r2SCAN+U+rVV10 gives Ag2NiI4 (Fmm2) a calculated least direct gap of 1.24 eV and a calculated band gap with spin-orbit coupling of 0.97 eV.

HSE06 hybrid DFT predicts that InVO4 (Cmcm) has a calculated least direct gap of 4.71 eV and a calculated band gap with spin-orbit coupling of 4.71 eV.

HSE06 hybrid DFT gives Ba2Al6O11 (#58) a calculated least direct gap of 5.99 eV and a calculated band gap with spin-orbit coupling of 5.97 eV.

HSE06 hybrid DFT gives Rb3ThU2O9 (#156) a calculated least direct gap of 2.90 eV.